r2SCAN predicts that TaMoSTe<sub>3</sub> [P3m1, no. 156] has a density of electronic states g(E) within roughly 0.2 eV on either side of the Fermi level of 0.567 states/eV per atom. r2SCAN+rVV10 gives PtPd2Ni [Pmm2] a density of electronic states g(E) within roughly 0.2 eV on either side of the Fermi level of 1.047 states/eV per atom, an average electron speed at the Fermi level of 3.215 10⁵ m/s, a spin polarisation in the vicinity of the Fermi level of -58.68 % and a largest local spin magnetic moment μ<sub>spin</sub> of 1.023 μB.